Simulation summary

Ni₃Te₂Se₄ (C2/m), (010) surface plane, 7.3 Å slab
functional: r2SCAN+rVV10
work function: 5.15 eV

Ti₃CrRu₄ (P4/mmm), (110) surface plane, 4.3 Å slab
functional: DFT (r2SCAN)
remark: doubtful
work function: 4.37 eV

WIr₂Ga (P4/mmm), (110) surface plane, 4.0 Å slab
functional: HSEsol+SOC
work function: 4.92 eV

ZrNbGa (I4/mmm), (100) surface plane, 5.7 Å slab
functional: r2SCAN+SOC
work function: 3.68 eV